First-principles data

We ran r2SCAN+rVV10 on an Al monomer on bare NiAl(110) and found that its distance to the nearest Ni atom (at its lowest site) is 2.34 Å, its height above the clean surface's outermost atom (at its lowest site) is 1.74 Å, its Bader charge (at its lowest site) is 0.82 e and its magnitude of its Hirshfeld spin moment (at its lowest site) is 0.28 μB.
We ran r2SCAN+rVV10 on an isolated Cu adatom on Cu(111) with 0.25 ML of Ni substituted into the surface layer (remark: the added element's arrangement is assumed) and found that its distance to the nearest Ni atom (at its lowest site) is 2.28 Å, its height above the clean surface's outermost atom (at its lowest site) is 1.77 Å, its Bader charge (at its lowest site) is 0.06 e and its magnitude of its Hirshfeld spin moment (at its lowest site) is 0.00 μB.
We ran RPBE on a single Ni adatom on one layer of pseudomorphic Ni on Co(0001) (remark: the added element's arrangement is assumed) and found that its distance to the nearest Ni atom (at the easiest hop's saddle) is 2.29 Å, its height above the clean surface's outermost atom (at the easiest hop's saddle) is 1.82 Å, its Bader charge (at the easiest hop's saddle) is 0.04 e and its magnitude of its Hirshfeld spin moment (at the easiest hop's saddle) is 0.85 μB.
When a sulfur adatom on nickel (111) is calculated with RPBE, the distance to the nearest Ni atom (at its lowest site) is 2.15 Å, the height above the clean surface's outermost atom (at its lowest site) is 1.62 Å, the Bader charge (at its lowest site) is -0.49 e, the magnitude of its Hirshfeld spin moment (at its lowest site) is 0.09 μB and the energy in the hcp hollow less that in the fcc hollow is 0.050 eV.
We ran PBEsol on a Ru monomer on a pseudomorphic Ni monolayer supported on Ru(0001) (remark: the added element's arrangement is assumed) and found that its distance to the nearest Ni atom (at the easiest hop's saddle) is 2.23 Å, its height above the clean surface's outermost atom (at the easiest hop's saddle) is 1.46 Å, its Bader charge (at the easiest hop's saddle) is -0.01 e and its magnitude of its Hirshfeld spin moment (at the easiest hop's saddle) is 2.03 μB.